## Chevrel-phase Mo3Te4, N incorporated on the Te sublattice (N_Te) (3-fold site), 1 in every 16 substituted
hybrid DFT (HSE06) results
remark: doubtful: it includes the strain energy of another functional's geometry
substitution energy: 1.08 eV

## Tl2Cu2ZrS4 in P-1, Sb substituting for S (3-fold site), 1 in 12
MACE-MPA-0 (machine-learned potential) results
substitution energy: 1.94 eV

## SnPdSe4 in C2/m, #12, As incorporated on the Se sublattice (As_Se) (next to 2 Pd and 1 Sn), 1 in every 24 substituted
DFT (r2SCAN) results
remark: doubtful: it includes the strain energy of another functional's geometry
substitution energy: 0.89 eV

## La3Rh9B2Sb in P-3m1, Cl substituting for B, 1 in 4
r²SCAN+SOC results
remark: doubtful: it includes the strain energy of another functional's geometry
substitution energy: 1.85 eV

## AuCo2Si4 in R-3m, #166, Cd incorporated on the Au sublattice (Cd_Au), 1 in every 4 substituted
rev-vdW-DF2 results
remark: doubtful: it includes the strain energy of another functional's geometry
substitution energy: 0.44 eV

## BiYLaTe in R3m, #160, Se incorporated on the Te sublattice (Se_Te), 1 in every 7 substituted
optB88-vdW results
remark: doubtful: it includes the strain energy of another functional's geometry
substitution energy: -0.65 eV

## AgMgBaGe2 in I-4m2, #119, In incorporated on the Ge sublattice (In_Ge), 1 in every 18 substituted
DFT (PBEsol) results
substitution energy: 0.43 eV

## Ni2IrLa in R3m, #160, Fe incorporated on the Ir sublattice (Fe_Ir), 1 in every 8 substituted
SOGGA results
remark: doubtful: it includes the strain energy of another functional's geometry
substitution energy: 0.90 eV

## SrRh2SiGe in I4mm, Pb substituting for Ge, 1 in 5
DFT (r2SCAN) results
substitution energy: 1.26 eV

## zinc blende indium nitride, Cr incorporated on the In sublattice (Cr_In), 1 in every 16 substituted
LAK results
remark: doubtful: it includes the strain energy of another functional's geometry
substitution energy: 0.07 eV

## ZrSc5N6 in C2/m, #12, O incorporated on the N sublattice (O_N) (site 2 of 2), 1 in every 18 substituted
hybrid DFT (HSE06) results
substitution energy: -2.14 eV

## SnGe5Si2 in I-4, #82, Pb incorporated on the Sn sublattice (Pb_Sn), 1 in every 5 substituted
DFT (PBEsol) results
substitution energy: 0.65 eV

## BaSi4O9 in P-6c2, #188, Bi incorporated on the Si sublattice (Bi_Si) (6-fold site), 1 in every 8 substituted
DFT (LDA) results
substitution energy: 6.68 eV

## Pt2SrB in P3212, #153, C incorporated on the B sublattice (C_B), 1 in every 9 substituted
mBEEF results
remark: doubtful: it includes the strain energy of another functional's geometry
substitution energy: 1.60 eV

## Nb3CN2 in R32, #155, Ta incorporated on the Nb sublattice (Ta_Nb) (site 1 of 2), 1 in every 24 substituted
DFT (r2SCAN) results
substitution energy: 0.03 eV

## delta-Sb2Te, Se incorporated on the Te sublattice (Se_Te) (6-fold site), 1 in every 12 substituted
DFT (LDA) results
remark: doubtful: it includes the strain energy of another functional's geometry
substitution energy: -0.14 eV

## Mo3Nb3CN5 in P3m1, #156, P incorporated on the C sublattice (P_C), 1 in every 4 substituted
DFT (PBEsol) results
substitution energy: 2.18 eV

## Ga2Ca2O5 in Ima2, #46, S incorporated on the O sublattice (S_O) (6-fold site), 1 in every 20 substituted
DFT (PBEsol) results
substitution energy: 3.83 eV

## magnesium orthovanadate in Cmce, #64, Bi incorporated on the Mg sublattice (Bi_Mg) (site 2 of 2), 1 in every 6 substituted
r²SCAN+D3(BJ) results
substitution energy: 6.04 eV

## Ga3InPAs3 in R3m, #160, Pb incorporated on the In sublattice (Pb_In), 1 in every 4 substituted
DFT (PBEsol) results
remark: doubtful
substitution energy: 1.31 eV

## BiSbTe in Pnma, #62, Sn incorporated on the Sb sublattice (Sn_Sb), 1 in every 8 substituted
optPBE-vdW results
substitution energy: 0.33 eV

## Ga3RuSc in Pm-3m, #221, Sn incorporated on the Ga sublattice (Sn_Ga) (14-fold site), 1 in every 18 substituted
PET-MAD-S 1.6 (machine-learned potential) results
substitution energy: -0.08 eV

## Sc4CSn2 in I4/mmm, N substituting for C, 1 in 5
DFT (PBEsol) results
substitution energy: -2.26 eV

## SrCuSF in P4/nmm, Br substituting for F, 1 in 8
hybrid DFT (HSE06) results
remark: doubtful: it includes the strain energy of another functional's geometry
substitution energy: 4.81 eV